HSE06 run on c-diindium trioxide, V_{In} center, charge +1, spin 1, on the In site with 6 O at a mean 2.19 Å, about C1 symmetry, nucleus: In with 6 O at 2.11 to 2.23 Å, 2.18 Å from the atom with the most spin (remark: a lower, rearranged state exists; the state is in doubt; the isotropic part lacks core polarization) finished: ¹¹⁵In isotropic hyperfine constant = -42.3 MHz, ¹¹⁵In anisotropic HF coupling A_aniso (A∥ = A_iso + 2A_aniso) = -0.97 MHz
PBEsol on HSE06 geometries run on indium gallium zinc oxide (#10), (O_{i} + Hf_{In}) complex, Ga and Zn ordered in rows, charge +2, spin 1/2, on the In site with 6 O at a mean 2.19 Å, about Cs symmetry, nucleus: In with 6 O at 2.09 to 2.27 Å, 2.98 Å from the atom with the most spin, mean of 2 alike (remark: the isotropic part lacks core polarization) finished: ¹¹⁵In isotropic hyperfine constant = -30.2 MHz, ¹¹⁵In anisotropic HF coupling A_aniso (A∥ = A_iso + 2A_aniso) = 7.05 MHz